First-principles data

formula & symmetry & system & method & result \\
\hline
Ca3AlAs3 & Pnma & partner: Ag(001), face: (0 1 0) & r²SCAN+rVV10 & r2SCAN+rVV10 work of adhesion Wad with Ag(001) 1.41 J m⁻²; wetting ratio with the silver (001) surface calculated using r2SCAN with the rVV10 van der Waals correction 0.55; interfacial energy γ with the silver (001) surface calculated using r2SCAN+rVV10 0.97 J m⁻² \\
α-CsSO2F & - & - & r²SCAN+rVV10 & r2SCAN+rVV10 work of adhesion Wad with Ag(001) 0.26 J m⁻²; interfacial energy γ with the silver (001) surface calculated using r2SCAN+rVV10 1.24 J m⁻²; wetting ratio with the silver (001) surface calculated using r2SCAN with the rVV10 van der Waals correction 0.10 \\
tetragonal Zn2SnS4 & I-42m & - & r²SCAN+rVV10 & r2SCAN+rVV10 work of adhesion Wad with Ag(001) 0.80 J m⁻²; interfacial energy γ with the silver (001) surface calculated using r2SCAN+rVV10 0.99 J m⁻²; wetting ratio with the silver (001) surface calculated using r2SCAN with the rVV10 van der Waals correction 0.31 \\